First-principles data

ωB97M-V/SMD//B3LYP-D4 with no outer waters run on aqueous [Fe(OH)2(H2O)4]⁺, distorted octahedral, sextet finished: bond order between iron and coordinated OH⁻ from Wiberg analysis = 0.60, lowest Fe–OH2 Wiberg bond index = 0.14, max Wiberg BO for Fe–aqua bonds = 0.18